Calculated properties

A zirconium–oxygen defect pair (Zr$_{Hf}$–O$_{i}$) in monoclinic hafnium oxide (P2$_{1}$/c) (charge +2, C1 symmetry) was studied in PBEsol at r2SCAN's lattice, where its mean O–O distance (defect O to 2 neighbours) equals 1.490 angstrom.

Zirconium atoms randomly occupying aluminum lattice sites in AlZr (Cmcm) (6.2 per 100 lattice sites, or 12% of the Al sites) was studied in LDA on PBEsol geometries, where its N(E$_{F}$) equals 0.76 states/(eV atom).

Within transition-state theory on PBE0-D3(BJ), the gas-phase reaction Te(NEt2)2 + NH3 → Te(NH2)(NEt2) + HNEt2 (remark: not checked against measurements; the barrier from the reactants' complex may be much higher) is found to have a log10 of the pseudo-first-order rate coefficient (s⁻¹) at 200 °C under 100 Pa of the co-reactant of -4.8, a log10 of the pseudo-first-order rate coefficient (s⁻¹) at 300 °C under 100 Pa of the co-reactant of -3.5 and a log10 of the pseudo-first-order rate coefficient (s⁻¹) at 400 °C under 100 Pa of the co-reactant of -2.6.

an isolated pair of neutral Ne and Zn atoms (lowest electronic state found, relative to the separate atoms) was studied in scalar-relativistic LDA (remark: not checked against measurements), where its interaction energy ΔE$_{int}$ at 0.15 Å equals 10095.4 eV, its interaction energy ΔE$_{int}$ at 0.2 Å equals 5755.9 eV, its interaction energy ΔE$_{int}$ at 0.25 Å equals 3653.0 eV, its interaction energy ΔE$_{int}$ at 0.3 Å equals 2432.6 eV, its interaction energy ΔE$_{int}$ at 0.35 Å equals 1634.6 eV and its interaction energy ΔE$_{int}$ at 0.4 Å equals 1128.9 eV.

Within r2SCAN-D4/SMD//B3LYP-D4 with 12 explicit outer waters, the reaction [Zn(H$_{2}$O)$_{6}$]²⁺ + SO$_{4}$²⁻ ⇌ [Zn(SO$_{4}$)(H$_{2}$O)$_{5}$] + H$_{2}$O in aqueous solution (ligand, in any protonation state: sulfate) (remark: the same calculation in ωB97M-V/SMD missed its lab check; the method's mean absolute error on like measurements is 1.9 log units) is found to have a common logarithm of the equilibrium binding constant at 25 °C of 4.4.

Within a collision-limit estimate on ωB97M(2)//PBE0-D3(BJ), the gas-phase reaction In(iBu)3 → In(iBu)2 + iBu (remark: not checked against measurements) is found to have an upper-bound log10 k(p→∞) at 200 °C, with k in s⁻¹ of -7.7, an upper-bound log10 k(p→∞) at 300 °C, with k in s⁻¹ of -2.7 and an upper-bound log10 k(p→∞) at 400 °C, with k in s⁻¹ of 0.9.

C15 Cu$_{2}$Mg was studied in r2SCAN + spin-orbit coupling (remark: not checked against measurements), where its ballistic conductance per unit area across the (001) plane equals 0.913 ×10¹⁵ S/m², its ballistic conductance per unit area across the (110) plane equals 0.953 ×10¹⁵ S/m², its ballistic conductance per unit area across the (111) plane equals 0.896 ×10¹⁵ S/m² and its orientation-averaged ballistic conductance per unit area equals 0.930 ×10¹⁵ S/m².

Within ωB97M-V//ωB97X-D3(BJ), the gas-phase dissociation GaCl2(dmae)⁺ → GaCl(dmae) + Cl⁺ (dmae: 2-dimethylaminoethoxo) (remark: not checked against measurements) is found to have a D(0 K) of 8.50 eV.